Computed values

[r²SCAN] Ru5Rh [P-6m2, #187], neutral Ru monovacancy (VRu) (site 1 of 3), simulation box of 54 atoms: density of states within about 0.4 eV of the Fermi energy = 0.892 states/eV per atom
[TM] (110) Pd3CuGa2 surface [P4/mmm, #123], 8.9 Å thick film: work function Φ = 4.79 eV
[HSE] (110) Heusler GdPd2In surface, 9.5 Å thick film: theoretical E_gap = 0.00 eV
[AM05] BaZn2Bi2 [I4/mmm, #139], neutral Ba interstitial (Ba_{i}), simulation box of 25 atoms: density of states within about 0.4 eV of the Fermi energy = 0.344 states/eV per atom
[HSE] Sr8Ag [I4/mmm, #139]: density of states within about 0.2 eV of the Fermi energy = 0.920 states/eV per atom
[optPBE-vdW] SnTeS4 [P2/m, #10]: theoretical Eg (direct) = 1.206 eV
[r²SCAN] (10-10) ordered Sn0.5Ge0.5 surface [P6_3/mmc, #194], H-passivated thin film, t = 11.2 Å: theoretical E_gap = 0.64 eV
[HSE] CdZn2O3 [Pm]: theoretical largest energy gap near the Fermi level = 1.713 eV, theoretical HOMO-LUMO energy gap ΔEHL = 1.713 eV
[vdW-DF3-opt1] Rh3Cu [I4/mmm, #139]: density of states within about 0.4 eV of the Fermi energy = 1.220 states/eV per atom
[GGA-PBEsol] MgPSe3, Te-on-Se substitution (TeSe) in a sheet, 1 of 24 replaced: EA = 3.94 eV
[GGA-PBEsol] Ru2Ni [Cmcm, #63], Co-on-Ni substitution (CoNi), 1 of 12 replaced: substitutional energy = 0.00 eV
[HSE] MgNi2O4 [Cmcm], Sn substituting for Ni, 1 in 12: density of states within about 0.4 eV of the Fermi energy = 0.033 states/eV per atom, spin polarization near EF = 99.99 %, total magnetic moment per cell = 12 μ_B, maximum site-projected spin moment = 1.587 μ_B
[r2SCAN+SOC] (10-10) Ti3Ir2In3 surface [P-62m, #189], 6.3 Å thick film: density of states within about 0.2 eV of the Fermi energy = 0.768 states/eV per atom
[rVV10] HfS3 [P21/m], Ru substituting for S (site 2 of 3), 4.17% Ru: total magnetic moment per cell = 2 μ_B, maximum site-projected spin moment = 1.142 μ_B
[r2SCAN0] KMg4Sb3 [P4/mmm]: theoretical largest energy gap near the Fermi level = 1.966 eV, theoretical HOMO-LUMO energy gap ΔEHL = 1.966 eV
[TM] (101) PdAuAl4 surface [P4/mmm, #123], 10.3 Å thick film (remark: doubtful: it includes the strain energy of another functional's geometry): surface energy per unit area = 1.36 J/m2
[r²SCAN] FeIr2Rh [Pmm2, #25], neutral Ir monovacancy (VIr) (next to 2 Fe, 6 Ir and 4 Rh), simulation box of 32 atoms (remark: not the ground state): density of states within about 0.4 eV of the Fermi energy = 0.954 states/eV per atom, spin polarization near EF = -3.46 %, total magnetic moment per cell = 27.19 μ_B, maximum site-projected spin moment = 3.286 μ_B
[r²SCAN] (100) perovskite InCrO3 surface, 10.7 Å thick film (remark: not the ground state): theoretical E_gap = 0.80 eV
[PET-OMAD-S (machine-learned potential)] (100) Au5Ag2Al surface [Pbam, #55], 14.0 Å thick film: surface energy per unit area = 1.15 J/m2
[LDA] Sc3As2S, (10-10) thin film, ~10 Å thick ({211} of the parent cubic lattice), outermost Sc replaced by Bi (remark: doubtful): work function Φ = 4.37 eV
[HSE] (11-20) MgCd3Se3Te surface [P3m1, #156], 10.9 Å thick film: theoretical E_gap = 2.16 eV
[LDA] B1 indium(III) nitride: incompressibility = 181 GPa [measured: bulk modulus = 170 GPa (rocksalt)]
[GGA-PBEsol] VMo3Ge5Si3 [Pm, #6], Sn-on-Ge substitution (Sn_{Ge}) (site 1 of 5), 1 of 10 replaced: density of states within about 0.4 eV of the Fermi energy = 0.278 states/eV per atom
[LAK] wakefieldite (yttrium vanadate): harmonic mean of the directional hole effective masses = 4.269 m_e